Simulation summary

amorphous Ta₂O₅ film surface with an areal OH density of 4.7/nm², H2O adsorbed on a full inhibitor layer of butylphosphonic acid (bound by BuPO3H2 + OH* → PC4H10O3* + H2O; 4.7 per nm²), surface cell area 1.27 nm²; rev-vdW-DF2//r2SCAN+rVV10 (remark: r2SCAN+rVV10 missed its lab check on layers' densities and losses; one patch of a glass that a learned potential made; the reference surface relaxed to a lower form; the slab has a lower form); molecular adsorption energy, E(surface + molecule) − E(surface) − E(molecule) -0.56 eV
O vacancy with extra NH, near the a-Al₂O₃/a-InGaZnO₄ interface, distance from interface 2 into the amorphous Al₂O₃: 0.4 Å; HSE06 hybrid DFT (remark: one site in one model; includes a wider rearrangement of the stack; an unsure charge correction; a lower structure may be missing; the passivant doesn't stay bonded at the defect; not checked against measurements); passivation reaction energy (negative if exothermic) exchanging atoms with N₂ molecules and H₂ molecules, Fermi level at mid-gap of amorphous InGaZnO₄ 0.51 eV; passivation reaction energy (negative if exothermic) from NH₃, releasing H₂, Fermi level at mid-gap of amorphous InGaZnO₄ 1.62 eV
diniobium nitride (Nb₂N) in P3̄1m, nickel diffusion by exchange with a vacancy, Nb-substitutional, in a pair with V_Nb, rich limits at Δμ_i = 0 or zero vacancy formation energy, whichever is reached first, without other compounds; r2SCAN meta-GGA (remark: this method missed its lab check; diffusion in real samples may be far faster); activation energy for diffusion including vacancy formation in the niobium-rich limit 5.48 eV; activation energy for diffusion including vacancy formation in the nitrogen-rich limit 3.90 eV
hcp titanium, vacancy-mediated molybdenum diffusion on the titanium sublattice, path: the lowest for long-range travel; DFT (PBEsol) (remark: a rival form or path lies close; this method missed its lab check); migration energy E_m at ΔV/V_0 = -1.5% (hydrostatic) 0.367 eV; migration energy E_m at ΔV/V_0 = +1.5% (hydrostatic) 0.401 eV; hopping barrier for (001) biaxial strain of -2% 0.294 eV; hopping barrier for (001) biaxial strain of +2% 0.504 eV; diffusion barrier for the most favourable orientation under uniaxial [100] loading, strain -1% 0.403 eV; diffusion barrier for the most favourable orientation under uniaxial [100] loading, strain +1% 0.484 eV
the gas-phase dissociative electron attachment e⁻ + CrO2Cl2 → CrOCl2 + O⁻; ωB97M-V//ωB97X-D3(BJ) (remark: not checked against measurements; unsure, as CCSD(T) disagrees; the double hybrid and the other functionals disagree); thermochemical threshold at 0 K 1.89 eV
the reaction SiCl2I2* → SiClI2* + Cl* on Si-terminated tetragonal WSi2(112); rev-vdW-DF2 (remark: further bonds break past the saddle); transition-state Cl–Si bond length for the bond being broken 3.34 Å; absolute value of the transition-state imaginary frequency, frozen slab 73 cm⁻¹; net adsorbate charge at the transition state from Bader analysis -1.21 e; zero-point energy contribution to the forward activation barrier -0.01 eV
atomic O adsorbed on hydroxylated anatase TiO2(001), with 4.7 terminal OH per nm², coverage 0.78 per nm²; RPBE-D3//r2SCAN+rVV10 (remark: not checked against measurements; the real surface's reconstruction is left out; a bond of the surface opens); adsorbate binding energy E_b (more negative = stronger binding) -1.86 eV; adsorption energy E_ads, with ½ E(O₂) as the adsorbate reference 1.04 eV
glassy InGaZnO₄, In atom (with a share of the trapped electrons; neighbours O at 2.14, 2.25, 2.26, 2.29 and 2.46 Å; nearest metal Zn at 2.69 Å; 1.94 Å from the defect) at an O vacancy (charge 0; the missing O was bonded to 1 In and 3 Zn; nearest metals Zn at 1.6 Å, Zn at 1.8 Å, In at 1.9 Å, Zn at 2.5 Å and Ga at 3.3 Å); r2SCAN ΔSCF (remark: not checked against measurements; a learned potential made the glass); E_B(In 3d) − ⟨E_B(In 3d, defect-free film)⟩ -0.37 eV
ScRh3C in Pm-3m, r2SCAN structure; r2SCAN + Boltzmann transport with a constant mean free path (remark: this method missed its lab check; its Fermi surface is small, so slight doping could change this greatly; the bands' parts of the mean Hall coefficient nearly cancel, so unequal scattering could change even its sign); effective carrier density derived from the magnitude of the averaged Hall coefficient at 295 K 0.927 ×10²² cm⁻³; Hall mobility per nanometre of carrier mean free path (T = 295 K) 0.387 cm2/V·s
the gas-phase dissociation TaCl4(OEt) → TaCl3(OEt) + Cl; r2SCAN-D4//ωB97X-D3(BJ) (remark: not checked against measurements); BDE(0 K) 4.02 eV
amorphous In-Ga-Zn oxide (In:Ga:Zn = 2:1:1), In atom (with a share of the trapped electrons; neighbours O at 2.21, 2.23, 2.28 and 2.49 Å; nearest metal Zn at 2.86 Å; 4.08 Å from the defect) at interstitial H (charge -1; as a hydroxyl; nearest metals Ga at 2.3 Å, Ga at 2.4 Å, Zn at 2.6 Å, Zn at 2.6 Å and Zn at 2.6 Å); HSE06 ΔSCF on r2SCAN geometries (remark: not checked against measurements; a learned potential made the glass; it may ionize in a larger cell; metals trap two of the electrons, and in HSE06 such forms are almost never as stable as charge +1; without the cell's charged background, about 0.2 eV higher per unit of positive charge); E_B(In 3d) − ⟨E_B(In 3d, defect-free film)⟩ -0.61 eV
diamond cubic Si in Fd-3m, interstitial Fe next to interstitial H, charge 0, spin 3/2, about Cs symmetry, nucleus: Si with 4 Si at 2.36 to 2.39 Å and 1 Fe at 2.88 Å, 2.88 Å from the atom with the most spin, mean of 2 alike; DD-PBE0 on HSE06 geometries; spin density integrated over the atom's Voronoi cell 0.004 electrons
amorphous oxide of In and Ga in the atomic ratio 1:5, O atom (bonded to 1 In and 2 Ga; 2.54 Å from the defect) at interstitial H (charge -1; as H on metal; nearest metals Ga at 1.6 Å, In at 2.5 Å, Ga at 3.0 Å, Ga at 3.2 Å and Ga at 3.5 Å); r2SCAN meta-GGA (remark: not checked against measurements; a learned potential made the glass; usually not the lowest form at this charge; without the cell's charged background, about 0.2 eV higher per unit of positive charge; with the core hole its sign may differ); O 1s XPS binding energy shift (initial-state approximation) referenced to the mean of all O sites in the defect-free film -0.16 eV; initial-state contribution to the O 1s binding energy shift, referenced to the same atom with no defect present -0.07 eV
Cr on Zr's site in free-standing monolayer 1T-ZrSe2; r2SCAN+rVV10 with spin–orbit coupling (remark: a shallow level, mostly set by the cell's size; depends on the cell's size; such values missed their lab check); acceptor ionization energy (-/0) 0.15 eV; charge-state transition level (-/0) under the CBM 0.54 eV; vacuum-aligned ε(0/-1) -5.68 eV
IrAl in Pm3̄m, Fᵢ migration; PBEsol + harmonic transition-state theory on rescaled r2SCAN geometries and vibrations (remark: not checked against measurements; the real crystal is probably full of vacancies, unlike this ideal one; most of the impurity would be trapped at vacancies, so a measured diffusivity would be lower); common logarithm of the diffusion constant in m² s⁻¹ at 100 °C -11.7; common logarithm of the diffusion constant in m² s⁻¹ at 400 °C -9.6; common logarithm of the diffusion constant in m² s⁻¹ at 800 °C -8.6; Arrhenius activation energy E_a of diffusion at 400 °C 0.35 eV; log10 D_0 (D_0 in m²/s, T = 400 °C) -7.0
bare Co(0001), C atom (bonded to H and 2 O) of intact adsorbed HCOOH, coverage 1.19 per nm²; r2SCAN ΔSCF on r2SCAN+rVV10 geometries (remark: not checked against measurements); work-function-corrected C 1s binding-energy shift (φ of the adsorbate-free surface added) relative to C coordinated by H and 2 O in the free HCOOH molecule -3.43 eV; initial-state part of the C 1s shift (relative to C bonded to H and 2 O in gaseous HCOOH, after adding the adsorbate-free surface's work function) 1.27 eV; final-state (screening) part of the C 1s shift (relative to C bonded to H and 2 O in gaseous HCOOH, after adding the adsorbate-free surface's work function) -4.70 eV
single Co atom on freestanding GaSe monolayer with one Se vacancy in the top Se layer, adsorbed from above, 63-atom sheet supercell; HSE06+rVV10 on r2SCAN+rVV10 geometries; E_HOMO vs. vacuum level on the side with the atom -6.01 eV; lowest unoccupied molecular orbital (LUMO) energy with respect to the vacuum on the atom's side of the sheet -3.79 eV
the gas-phase ligand exchange SiH2Cl2 + AlH3 → SiH3Cl + AlH2Cl; ωB97M-V//ωB97X-D3(BJ) (remark: not checked against measurements); ΔH_rxn at 298 K -68.6 kJ mol⁻¹; ΔG of reaction at 100 °C and 1 bar -72.2 kJ mol⁻¹; ΔG of reaction at 200 °C and 1 bar -73.1 kJ mol⁻¹; ΔG of reaction at 300 °C and 1 bar -74.0 kJ mol⁻¹; ΔG of reaction at 400 °C and 1 bar -74.8 kJ mol⁻¹
bare Ru(0001) versus amorphous Si3N4 with 4.3 NH2 and 4.3 NH per nm², initial uptake of tricarbonyl(2,3-dimethylbutadiene)ruthenium after the inhibitor 3-hexyne (100 Pa; a layer with a one-molecule gap in each cell wherever it stays), precursor at 10 Pa; transition-state theory on optB88-vdW//r2SCAN+rVV10 (no better than guessing on published processes) (remark: r2SCAN+rVV10 missed its lab check on sticking probabilities; first steps on ideal surfaces, not a film's selectivity; one patch of a glass that a learned potential made; the slab has a lower form; this approach missed its lab check on selectivity; uptake on Ru(0001) is rough); log10 uptake rate on Ru(0001) minus log10 uptake rate on Si₃N₄ at 150 °C -3.0; log10 uptake rate on Ru(0001) minus log10 uptake rate on Si₃N₄ at 250 °C -2.9; log10 uptake rate on Ru(0001) minus log10 uptake rate on Si₃N₄ at 350 °C -2.8
Ge(100)-(2×1), with one H on each dimer atom, band of the symmetric C-H stretch of CH3 bonded to Si (3 modes per cell) at the reacting site after the step Ge-H* + SiMe3(NMe2) → Ge-SiMe3* + HNMe2, 1.3 nm² cell; r2SCAN+rVV10 (remark: not checked against measurements; this method's intensities are noisy on Si and Ge, and weak ones by twofold or more; the product may have lower forms); absolute IR intensity A per cell (E-field perpendicular to the surface) 5.3 km/mol
gallium(III) arsenide (GaAs) in F4̄3m, ordered substitutional alloy with S occupying 1/8 of the As sites, cell formula Ga₈As₇S, SG F4̄3m, charge 0, tensile axis [111], other σ_ij = 0; r2SCAN meta-GGA; relative change in volume ΔV/V_0 under 11.9% tensile strain 7.6 %; relative change in volume ΔV/V_0 under 12.5% tensile strain 8.3 %; relative change in volume ΔV/V_0 under 15% tensile strain 10.3 %
cleavage of the ZrH₂(SH)–H bond in gas-phase ZrH₃(SH); CCSD(T)//ωB97X-D3(BJ) (remark: not checked against measurements); BDE(0 K) 3.06 eV
clean copper (111) surface, bis(ethylcyclopentadienyl)ruthenium adsorbed on a full inhibitor layer of acetic acid (bound by AcOH → C2H3O2* + ½ H2; 6.7 per nm²), less one molecule per cell,, surface cell area 1.48 nm²; rev-vdW-DF2//r2SCAN+rVV10 (remark: not checked against measurements); molecular adsorption energy, E(surface + molecule) − E(surface) − E(molecule) -0.59 eV
gas-phase reaction Hf(NEt2)(OMe)3 → HfH(OMe)3 + EtN=CHMe; transition-state theory on ωB97M-V//PBE0-D3(BJ) (remark: not checked against measurements; the saddle lies below the separated products); log10 of the high-pressure-limit rate constant in s⁻¹ at 200 °C -5.7; log10 of the high-pressure-limit rate constant in s⁻¹ at 300 °C -2.4; log10 of the high-pressure-limit rate constant in s⁻¹ at 400 °C -0.1
the gas-phase ligand exchange RuCp2 + AlCl3 → RuCpCl + AlCpCl2; transition-state theory with Eckart tunneling on PW6B95-D3(BJ)//ωB97X-D3(BJ) (remark: not checked against measurements; in ωB97M-V at 300 °C it's limited by the products' separation, so only an upper bound); log10 of the bimolecular rate constant in cm³/(molecule·s) at 100 °C (high-pressure limit) -38.8; log10 of the bimolecular rate constant in cm³/(molecule·s) at 200 °C (high-pressure limit) -31.8; log10 of the bimolecular rate constant in cm³/(molecule·s) at 300 °C (high-pressure limit) -27.3; log10 of the bimolecular rate constant in cm³/(molecule·s) at 400 °C (high-pressure limit) -24.1
carbon (C) in Fd3̄m, interstitial hydrogen paired with a substitutional aluminum impurity, most stable configuration of each charge state; HSE06 hybrid DFT; defect relaxation volume for q = 0 12.1 Å3; (dE_f/dε_∥)_min over orientations, (001) biaxial strain, tension positive, q = 0 -652 meV/%; maximum dE_f/dε over defect orientations for biaxial tensile strain in the (001) plane, charge state 0 -573 meV/%; strain derivative of the defect formation energy for uniaxial stress along [110] (tensile strain positive), charge state 0, minimum over defect orientations -366 meV/%; strain sensitivity of the defect formation energy under [110] uniaxial tensile stress, signed maximum over orientations (q = 0) -201 meV/%
product complex of the gas-phase ligand exchange Ir(hfac)(CO)2 + AlH3 → IrH(CO)2 + AlH2(hfac), singlet; hfac: hexafluoroacetylacetonate; ωB97X-D3(BJ); ΔS with respect to the free reactants at 298 K and 1 bar -143.7 J/(mol K); Ir–Al bond length (additional bond between the reactants) 2.37 Å; MBO(Ir–Al) for the additional bond between reactants 1 and 2 0.92; Ir–H bond length (additional bond between the reactants) 1.66 Å; MBO(Ir–H) for the additional bond between reactants 1 and 2 0.65; q_Hirshfeld (first reactant fragment) -0.11 e
hydroxylated bixbyite In2O3(111), with 3.4 bridging OH per nm², surface O atom (bonded to H and In, and to Hf of the adsorbate; 0.8 Å above the adsorbate-free surface's top heavy atom) beside the adsorbed product of the step O-H* + HfCl4 → O-HfCl3* + HCl, coverage 0.56 per nm²; HSE06 ΔSCF on r2SCAN+rVV10 geometries (remark: its lab check passed, but had no case like this; the product may have lower forms); E_B(O 1s) (adsorbate-free surface E_vac = 0, calibrated to one experimental line) 536.04 eV; XPS chemical shift of O 1s from the substrate component 2.21 eV
gas-phase reaction TaCl2 → TaCl + Cl; a collision-limit estimate on PBE0-D3(BJ) (remark: not checked against measurements; a ground state's spin is unsure; spin-orbit coupling is treated only roughly); upper-limit estimate of log10(k_∞ / s⁻¹) at T = 200 °C -43.2; upper-limit estimate of log10(k_∞ / s⁻¹) at T = 300 °C -32.8; upper-limit estimate of log10(k_∞ / s⁻¹) at T = 400 °C -25.5
4H-silicon carbide, interstitial fluorine paired with interstitial fluorine, 4H polytype, charge -1, spin 1/2, about Cs symmetry, nucleus: Si with 4 C at 1.89 Å, 3.04 Å from the atom with the most spin; HSE06 hybrid DFT (remark: this charge is never the stable one; the isotropic part lacks core polarization); smallest-magnitude principal value of the ²⁹Si hyperfine tensor -13.2 MHz; intermediate-magnitude principal value of the ²⁹Si hyperfine tensor -13.4 MHz; largest-magnitude principal value of the ²⁹Si hyperfine tensor -15.6 MHz
pristine (0001) facet of α-phase Al₂O₃, surface O atom (bonded to 3 Al, and to Al of the adsorbate; 0.2 Å below the adsorbate-free surface's top heavy atom; one of 3 alike) beside intact adsorbed AlMe3, θ = 0.73 nm⁻²; HSE06 ΔSCF on r2SCAN+rVV10 geometries (remark: its lab check passed, but had no case like this; at best metastable, as a reacted form is lower); E_B(O 1s) (adsorbate-free surface E_vac = 0, calibrated to one experimental line) 536.16 eV; XPS chemical shift of O 1s from the substrate component 0.92 eV
gaseous Ni(dmamp)⁺, triplet, cation of: (1-dimethylamino-2-methyl-2-propoxo)nickel; PBE0-D3(BJ)//ωB97X-D3(BJ) (remark: the singlet is spin-contaminated, so the true gap may differ much); relative electronic energy of the singlet (triplet = 0) 0.32 eV